First-principles data

crystal & symmetry & case & functional & remark & result \\
\hline
the product complex of the gas-phase ligand exchange MoCl5 + In(CH3)3 → Mo(CH3)Cl4 + In(CH3)2Cl & - & doublet & PBE0-D3(BJ)//ωB97X-D3(BJ) & not checked against measurements & enthalpy relative to the separated reactants at 298 K -154.2 kJ/mol \\
gas-phase protolysis Cu(hfac)(vtms) + N2H4 → Cu(NH2NH)(vtms) + Hhfac & - & Hhfac: hexafluoroacetylacetone (enol), hfac: hexafluoroacetylacetonate, vtms: vinyltrimethylsilane, SiC5H12 & collision-limit rate theory on ωB97M-V//ωB97X-D3(BJ) & this method missed its lab check on rates; no saddle was found, and the real rate may be far lower & upper limit to log₁₀ k at 100 °C (high-pressure limit, k in cm³ molecule⁻¹ s⁻¹) -30.7; upper limit to log₁₀ k at 200 °C (high-pressure limit, k in cm³ molecule⁻¹ s⁻¹) -25.8; upper limit to log₁₀ k at 300 °C (high-pressure limit, k in cm³ molecule⁻¹ s⁻¹) -22.6; upper limit to log₁₀ k at 400 °C (high-pressure limit, k in cm³ molecule⁻¹ s⁻¹) -20.4 \\
amorphous In-Ga oxide (In:Ga = 3:1) & - & O atom (bonded to 2 In and 1 Ga; 2.80 Å from the defect) at interstitial H (charge -1; as H on metal; nearest metals Ga at 1.7 Å, In at 2.3 Å, Ga at 2.9 Å, Ga at 3.2 Å and In at 3.3 Å) & r2SCAN & such values missed their lab check; a learned potential made the glass; usually not the lowest form at this charge & NQCC C_Q for ¹⁷O 5.64 MHz; quadrupolar asymmetry 0.18 \\
m-zirconium dioxide & - & vacancy–Ga defect pair (V(O)–Ga(Zr)), charge 0, spin 1/2, on the O site with 3 Zr at a mean 2.09 Å, about C1 symmetry, nucleus: O with 3 Zr at 2.06 to 2.17 Å, 4.58 Å from the atom with the most spin & HSE06 & this charge is never the stable one & isotropic ¹⁷O hyperfine constant A_iso -11.6 MHz; axial component of the ¹⁷O hyperfine tensor, (A∥ − A_iso)/2 -4.90 MHz; e²qQ/h for ¹⁷O 1.70 MHz; η_EFG 0.26; spin density integrated over the atom's Voronoi cell 0.056 electrons; l = 0 projected spin population in the atom's PAW sphere 0.001 electrons \\
pristine Co(0001) surface & - & reaction Ni(CO)4 → Ni(CO)3* + CO* (dissociative adsorption), 0.84 nm² surface cell & RPBE//r2SCAN+rVV10 & not checked against measurements & adsorption energy before reaction, E(adsorbed) − E(separated) -1.23 eV; reaction energy relative to the separated reactants -1.59 eV \\
tantalum diboride & P6/mmm, no. 191 & Zr diffusing by the vacancy mechanism, substitutional on the Ta site, paired with V_Ta & PBEsol on r2SCAN geometries & the same calculation in r2SCAN missed its lab check & activation energy of diffusion at a fixed vacancy concentration 6.54 eV \\
gaseous SbMe2(iPr) & - & name: isopropyldimethylantimony & binary-encounter-Bethe (BEB) theory on G0W0 levels//ωB97X-D3(BJ) & this method missed its lab check & maximum total electron ionization cross section σ_max 20.8 Å² \\
hexagonal lanthana & P-3m1, no. 164 & Zn incorporated on the La sublattice, charge +1, spin 1, about Cs symmetry, nucleus: La with 7 O at 2.30 to 2.70 Å, 2.7 Å from the atom with the most spin, mean of 2 alike & PBEsol on HSE06 geometries & a lower, rearranged state exists; the isotropic part lacks core polarization & ¹³⁹La isotropic hyperfine coupling constant -12.3 MHz; axial component T of the ¹³⁹La A-tensor (A∥ = a_iso + 2T) 10.8 MHz \\